DFT results

We ran r²SCAN and r²SCAN+rVV10 on NbS2Cl2 [C2/m] and found that its high-frequency dielectric constant is 5.14, its lattice contribution to the permittivity ε_latt is 1.21, its index of refraction is 2.27, its birefringence δ is 0.417, its below-bandgap Fresnel reflectance is 0.150 and its high-frequency polarizability α∞ is 15.0 Å³ per formula unit.
When BaCu2SnSe4 [Ama2] is calculated with r²SCAN and r²SCAN+rVV10, the high-frequency dielectric constant is 8.66, the lattice contribution to the permittivity ε_latt is 3.65, the index of refraction is 2.94, the birefringence δ is 0.322, the below-bandgap Fresnel reflectance is 0.243 and the high-frequency polarizability α∞ is 35.8 Å³ per formula unit.
We ran r2SCAN on Na2Y2B2TeO10 [P2_1/c] and found that its high-frequency dielectric constant is 3.17, its lattice contribution to the permittivity ε_latt is 6.51, its index of refraction is 1.78, its birefringence δ is 0.024, its below-bandgap Fresnel reflectance is 0.079 and its high-frequency polarizability α∞ is 20.6 Å³ per formula unit.
When Pr2O2(CN2) [P-3m1] is calculated with r2SCAN, the high-frequency dielectric constant is 3.93, the lattice contribution to the permittivity ε_latt is 7.29, the index of refraction is 1.98, the birefringence δ is 0.275, the below-bandgap Fresnel reflectance is 0.108 and the high-frequency polarizability α∞ is 13.4 Å³ per formula unit.
When SnS2 [R-3m] is calculated with r²SCAN and r²SCAN+rVV10, the high-frequency dielectric constant is 6.70, the lattice contribution to the permittivity ε_latt is 6.40, the index of refraction is 2.59, the birefringence δ is 0.465, the below-bandgap Fresnel reflectance is 0.196 and the high-frequency polarizability α∞ is 10.8 Å³ per formula unit. As measured, SnS2 (CdI2 type, P-3m1) has a size of the birefringence of 0.69 (single crystal, at 690 nm). As measured, SnS2 (P-3m1) has an electronic permittivity of 5.7 (along c, infrared reflectivity) and a refractive index of 2.85 (at 589 nm, middle principal value).
When Sr3Ta2O8 [C2/c] is calculated with HSE06, the high-frequency dielectric constant is 3.34, the index of refraction is 1.83, the birefringence δ is 0.041, the below-bandgap Fresnel reflectance is 0.086 and the high-frequency polarizability α∞ is 20.8 Å³ per formula unit.
We ran r²SCAN and r²SCAN+rVV10 on Sr3Sc2Bi4 [C2/m] and found that its high-frequency dielectric constant is 12.4, its lattice contribution to the permittivity ε_latt is 7.32, its index of refraction is 3.52, its birefringence δ is 0.497, its below-bandgap Fresnel reflectance is 0.311 and its high-frequency polarizability α∞ is 59.7 Å³ per formula unit.
When K2NiF6 [Fm-3m] is calculated with HSE06, the high-frequency dielectric constant is 2.25, the index of refraction is 1.50, the birefringence δ is 0.000, the below-bandgap Fresnel reflectance is 0.040 and the high-frequency polarizability α∞ is 9.10 Å³ per formula unit.
We ran HSE06 on Mg7Si8O22(O2) [C2/m] and found that its high-frequency dielectric constant is 2.48, its index of refraction is 1.58, its birefringence δ is 0.021, its below-bandgap Fresnel reflectance is 0.050 and its high-frequency polarizability α∞ is 35.6 Å³ per formula unit.
We ran HSE06 on Ni(NO3)2·2H2O [P2_1/c] and found that its high-frequency dielectric constant is 2.58, its index of refraction is 1.60, its birefringence δ is 0.157, its below-bandgap Fresnel reflectance is 0.054 and its high-frequency polarizability α∞ is 11.2 Å³ per formula unit.
We ran r²SCAN and r²SCAN+rVV10 on PF5 [I4/m] (remark: has imaginary modes) and found that its high-frequency dielectric constant is 1.97, its index of refraction is 1.40, its birefringence δ is 0.071, its below-bandgap Fresnel reflectance is 0.028, its high-frequency polarizability α∞ is 3.93 Å³ per formula unit and its maximum polar-mode LO frequency ωLO is 1058 cm-1.
We ran r²SCAN and r²SCAN+rVV10 on Sb2TeSe2 [R3m] and found that its high-frequency dielectric constant is 25.9, its lattice contribution to the permittivity ε_latt is 102, its index of refraction is 5.09, its birefringence δ is 1.440, its below-bandgap Fresnel reflectance is 0.451 and its high-frequency polarizability α∞ is 30.9 Å³ per formula unit.